Calculated properties

H-terminated Si(111) (one H per top-layer Si atom), surface Si atom (bonded to 3 Si, and to O of the adsorbate; level with the adsorbate-free surface's top heavy atom) beside reacted CF3COOH (turned into C2H2F3O2 (with H from the slab, on Si)), areal coverage of 0.87 per square nanometer; HSE06 ΔSCF on r2SCAN+rVV10 geometries (remark: other products may be lower); Si 2p3/2 binding energy (referenced to the vacuum level of the adsorbate-free surface, calibrated to one measured line): 104.95 eV; Si 2p3/2 binding energy shift relative to the substrate peak: 0.89 eV